Compound  Space group  Case  Method  Remark  Result
wurtzite MgTe  P63mc  +1.5% biaxial strain in the (0001) plane  DFT (PBEsol)  -  strain energy per atom 2.683 meV atom⁻¹; average in-plane stress (tensile positive) 0.846 GPa
K3TaSeTe3  R3m  ε_[1-100] = +0.8%, uniaxial  MACE-MPA-0 (machine-learned potential)  -  strain energy per atom 0.079 meV atom⁻¹; uniaxial stress σ (positive in tension) 0.088 GPa
BaTeSe2  P4mm  (001) in-plane biaxial strain of +2%, no out-of-plane cell relaxation  DFT (r2SCAN)  -  strain energy per atom 10.95 meV atom⁻¹; average in-plane stress (tensile positive) 2.625 GPa
rhombohedral graphite (C)  R-3m  +1.12% shear strain between [1-100] and [11-20]  rVV10  -  strain energy per atom 1.504 meV atom⁻¹; τ 4.825 GPa
Ga3P2As  I-4m2  (001) in-plane biaxial strain of -3%, no out-of-plane cell relaxation  GFN1-xTB (tight binding)  -  strain energy per atom 19.98 meV atom⁻¹; average in-plane stress (tensile positive) -5.009 GPa
Ba2BiNbO6  R-3  +2% biaxial strain in the (0001) plane  r2SCAN+D3(BJ)-ATM  -  strain energy per atom 9.190 meV atom⁻¹; average in-plane stress (tensile positive) 4.663 GPa
AuAgCl6  P312  [0001]–[1-100] shear strain: +3.38%  MACE-MPA-0 (machine-learned potential)  -  strain energy per atom 0.517 meV atom⁻¹; τ 0.198 GPa
SrZrSO6  P312  [11-20]–[0001] shear strain: +1.2%  DFT (r2SCAN)  -  strain energy per atom 0.239 meV atom⁻¹; τ 0.483 GPa
Hf2GaBi3  P-4m2  -4.5% equibiaxial strain in (001)  PET-MAD-S 1.6 (machine-learned potential)  -  strain energy per atom 52.38 meV atom⁻¹; average in-plane stress (tensile positive) -8.672 GPa
wurtzite CdSe  P6_3mc  +2% equibiaxial strain in (10-10)  PET-OMat-S (machine-learned potential)  -  strain energy per atom 4.892 meV atom⁻¹; average in-plane stress (tensile positive) 1.278 GPa
Ba2AuP  Fm-3m  (111) in-plane biaxial strain of +1.5%, no out-of-plane cell relaxation  DFT (PBEsol)  -  strain energy per atom 3.944 meV atom⁻¹; average in-plane stress (tensile positive) 1.401 GPa
ScInSe2  P6_3/mmc  -1% equibiaxial strain in (0001)  r2SCAN-L  -  strain energy per atom 1.344 meV atom⁻¹; average in-plane stress (tensile positive) -0.921 GPa
cinnabar CdTe  P3121  +2.4% biaxial strain in the (10-10) plane, other dimensions held  PET-MAD-S 1.6 (machine-learned potential)  -  strain energy per atom 10.97 meV atom⁻¹; average in-plane stress (tensile positive) 2.210 GPa
delafossite AgAlO2  R-3m  ε_[1-100] = -2.25%, uniaxial  DFT (r2SCAN)  -  strain energy per atom 5.462 meV atom⁻¹; uniaxial stress σ (positive in tension) -6.913 GPa
orthorhombic LaTaO4  -  (010) in-plane biaxial strain of -3.6%, no out-of-plane cell relaxation  DFT (r2SCAN)  -  strain energy per atom 57.45 meV atom⁻¹; average in-plane stress (tensile positive) -20.38 GPa
AuSn2Sb  R-3m  +1% equibiaxial strain in (0001)  PET-OMAD-S (machine-learned potential)  -  strain energy per atom 0.892 meV atom⁻¹; average in-plane stress (tensile positive) 0.554 GPa
4H-Ge  -  +3.6% equibiaxial strain in (11-20)  PET-MAD-S 1.6 (machine-learned potential)  -  strain energy per atom 22.72 meV atom⁻¹; average in-plane stress (tensile positive) 4.258 GPa
rock salt NaCl  Fm-3m  (110) in-plane biaxial strain of +2.4%, no out-of-plane cell relaxation  DFT (LDA)  -  strain energy per atom 5.232 meV atom⁻¹; average in-plane stress (tensile positive) 1.613 GPa
orthorhombic tridymite (SiO2)  C222_1  +1% equibiaxial strain in (001)  PET-OMat-S (machine-learned potential)  -  strain energy per atom 0.722 meV atom⁻¹; average in-plane stress (tensile positive) 0.714 GPa
Cu2HgGeS2Te2  C2  +2% equibiaxial strain in (010)  PET-OMat-S (machine-learned potential)  -  strain energy per atom 3.558 meV atom⁻¹; average in-plane stress (tensile positive) 1.118 GPa
wurtzite BP  -  ε_[11-20] = +1%, uniaxial  DFT (r2SCAN)  -  strain energy per atom 1.444 meV atom⁻¹; uniaxial stress σ (positive in tension) 4.107 GPa
Ta6Te3S  Amm2  -3% uniaxial strain along [010], other dimensions held  r2SCAN+D3(BJ)  doubtful  strain energy per atom 14.82 meV atom⁻¹
scheelite SrWO4  I41/a  +0.75% uniaxial strain along [110]  DFT (PBEsol)  -  strain energy per atom 0.234 meV atom⁻¹; uniaxial stress σ (positive in tension) 0.688 GPa
hexagonal close-packed Al  -  ε_[0001] = +0.8%, uniaxial  EAM (force field)  -  strain energy per atom 0.164 meV atom⁻¹; uniaxial stress σ (positive in tension) 0.397 GPa